Simulation summary

compound & symmetry & method & remark & relative energy E_rel (reference: I-4m2 structure) [meV per atom] \\
\hline
TiGeO4 & P21/c & LDA & doubtful: it includes the strain energy of another functional's geometry & -10.68 \\